First-principles data

YAsS2 (space group Cm) by r2SCAN (remark: doubtful) → orientationally averaged electronic relative permittivity εr,∞ 6.253, mean long-wavelength refractive index 2.501